Q: What does RPBE-D3//r2SCAN+rVV10 give for benzene adsorbed on hydroxylated monoclinic ZrO2(-111), with 4.5 bridging OH per nm² (not dissociated, surface concentration 0.75E14 cm-2) (remark: not checked against measurements)?
A: The Ead (negative values indicate attraction to the surface) is -0.74 eV.

Q: What does rev-vdW-DF2 give for the Si2H6 adsorbate on a tetragonal MoSi2(112) slab with Si termination and a pre-existing O adlayer of 12.1 atoms nm⁻² (1.24 nm² surface supercell) (remark: this method missed its lab check on clean surfaces; the surface itself rearranges; the layer has a lower arrangement that the search missed; may include a further rebuilding of the surface; it binds differently on the clean surface)?
A: The coverage-induced change in adsorption energy from the clean surface (positive if weaker) is -0.23 eV.

Task: estimate the rev-vdW-DF2 on r2SCAN+rVV10 geometries result for the reaction Sn-O + HF → Sn-F + H-O of one molecule with one Sn-O bond in vitreous SnO2 (for one 1.97 Å Sn–O bond selected for low product energy, attacked Sn coordinated by 5 O, leaving O by 2 Sn, Sn–O–Sn angle 142°) (remark: the same calculation in r2SCAN+rVV10 missed its lab check on reaction energies; a learned potential made the glass; other bonds change too; the search is unsure in glasses with a metal; the molecule splits at another bond first; the attacked bond doesn't fully break).
Answer: reaction energy ΔE referenced to the isolated molecule and the bare glass, negative if favorable -1.29 eV

Q: What does RPBE//rev-vdW-DF2 give for the (01-11) surface of Ni2Al3 in P-3m1 (outer planes as cut: Ni/Al/Ni/Al at depths of 0.0/0.5/1.1/1.4 Å, axes: 4.0 × 4.0 × 4.9 Å) (remark: not checked against measurements)?
A: The E_surf (at mid-range chemical potentials) is 2.37 J/m².

Task: estimate the r2SCAN+rVV10 result for antipolar orthorhombic (Pbca) HfO2 with Ce on 6.25% of the cation sites, with the dopants filling adjacent cation planes in turn, normal to the polar phase's c axis (supercell of Hf30Ce2O64, σij = 0 for all components) (remark: not checked against measurements).
Answer: energy referenced to the polar Pca21 structure -16.6 meV per formula unit

Task: estimate the LAK on r2SCAN geometries result for an O atom (bonded to 2 In and 1 Zn; 2.72 Å from the defect) at interstitial H (charge +1; as a hydroxyl; nearest metals In at 2.6 Å, In at 2.6 Å, In at 2.7 Å, Ga at 2.8 Å and Ga at 2.8 Å) in amorphous InGaZnO4 of low density (5.53 g/cm³) (remark: such values missed their lab check; a learned potential made the glass; includes a lasting rearrangement of the glass).
Answer: ¹⁷O quadrupole coupling constant (C_Q) 4.82 MHz

Task: estimate the r2SCAN+rVV10 with PBEsol's Born charges and ε∞ result for perovskite-phase SrTiO3 with Ba occupying 1 of the Sr sites in 4 formula units ((110) film at -2% biaxial strain, space group Pmm2, pseudocubic axes a ≤ b, single domain at 0 K and fixed strain) (remark: this method missed its lab check; functionals disagree on how polar it is; for one orientation of the dopants; seems to include a switch that may be irreversible; the cell is polar, so this may be a frozen ferroelectric's response; its symmetry isn't settled; omits the quantum motion that keeps real SrTiO3 non-polar).
Answer: relative permittivity normal to the film between −1 and +1 MV/cm 331, induced out-of-plane polarisation at a field of 1 MV/cm, in the stiffer sense 7.08 μC/cm2 and energy-storage density W at 1 MV/cm normal to the film in the stiffer sense 3.17 J/cm³

Q: What does r2SCAN on r2SCAN+rVV10 geometries give for one H2O molecule in Si40O70 model of amorphous SiOₓ with x = 1.75 (at the migration bottleneck of one glass model, inside a ring with 7 Si and 5 O members, centred 1.97 Å from the nearest atom before gas insertion, tightest contact 2.16 Å from guest H to host O) (remark: not checked against measurements; the glass is a bond-switching model)?
A: The gas permeation barrier, taken as the maximum insertion energy along the easiest path through the glass with respect to the free gas is 0.72 eV and the diffusion barrier (highest point on the lowest-barrier path through the glass, relative to the lowest-energy site) is 1.22 eV.